According to PET-MAD-S 1.6 (machine-learned potential), NaScAl4 [Pm] (remark: without LO-TO splitting) has a top optical phonon of 331 cm-1.
At the PBEsol level, Pb2ZrSnO6 [Amm2] (at 9 GPa) shows a computed band gap of 2.59 eV.